DFT results

reconstructed clean m-HfO₂(001) surface, subsequently with O exchanged for 2 Cl (2.8 per nm²), recoil ejection of HfCl from the surface, HfCl kicked as a whole normal to and out of the surface, 3 Hf-O and 1 Hf-Cl bonds to the surface, Hf lying 2.27 Å below the top atom, 1.06 nm² lateral cell, 0 K by PBEsol on r²SCAN geometries (remark: not checked against measurements) => unrelaxed binding energy of HfCl (cost of removal as a neutral unit, all atoms fixed) 18.28 eV
HF-modified H-Si(111) (originally one H on each top Si, 1.7 HF/nm² added), recoil ejection of Si from the surface, kick along the outward normal to the Si atom and not to its ligands, which has 1 Si-Si, 2 Si-F and 1 Si-H bonds to the surface or its ligands and lies 0.65 Å below the highest atom, 1.15 nm² cell at 0 K by PBEsol on r²SCAN geometries (remark: the same calculation in r2SCAN missed its lab check on differences between elements' cohesive energies) => unrelaxed removal energy of neutral Si (all atoms fixed) 15.14 eV